DFT results

| formula | method | remark | energy of the substitutional Ta above the most stable state of Ta there [eV] | energy of the pair of substitutional Ta and a vacancy on Ru sites above the most stable state of Ta there [eV] |
|---|---|---|---|---|
| Ta diffusion along the symmetric tilt grain boundary of hcp Ru with boundary plane (10-13) and tilt axis [1-210] | r2SCAN meta-GGA | this method missed its lab check | 0.00 | 1.99 |